Simulation summary

| Formula | System | Method | Remark | Result |
|---|---|---|---|---|
| one He atom on free-standing monolayer 1H-MoS2 with one Mo vacancy | saddle-point configuration for penetration | r2SCAN+rVV10 | - | vertical distance from the central plane of the sheet 1.55 Å; in-plane distance from the defect centre 0.01 Å; net atomic charge of He from Bader analysis -0.04 e; shortest distance between the guest He and the S atoms of the sheet 2.24 Å; hole enlargement (displacement away from the guest in the sheet plane, averaged over the nearest atoms) 0.32 Å; maximum atomic displacement Δr_max within the membrane 0.37 Å |
| one helium atom on free-standing single-layer hexagonal BN containing a single boron vacancy | in the van der Waals well | r2SCAN+rVV10 | - | vertical distance from the central plane of the sheet 2.90 Å; in-plane distance from the defect centre 1.25 Å; net atomic charge of He from Bader analysis 0.00 e; shortest distance between the guest He and the B atoms of the sheet 3.28 Å; shortest distance between the guest He and the N atoms of the sheet 3.32 Å; maximum atomic displacement Δr_max within the membrane 0.01 Å |
| single Sc adatom on a free-standing pristine 1T-TiS2 monolayer | as adsorbed | r2SCAN+rVV10 | this method missed its lab check | out-of-plane distance from the center plane of the sheet 2.56 Å |
| one Ta atom on free-standing monolayer 1H-TaS2 with two S vacancies, one in each face and as close as they can be | at the transition state for passing through | rev-vdW-DF2 | - | out-of-plane distance from the center plane of the sheet 0.62 Å; net atomic charge of Ta from Bader analysis 0.78 e; Hirshfeld moment on Ta 0.00 Bohr magnetons; total spin moment of the cell 0 Bohr magnetons; d_min(Ta–S) 2.49 Å; minimum Ta-Ta distance 2.62 Å |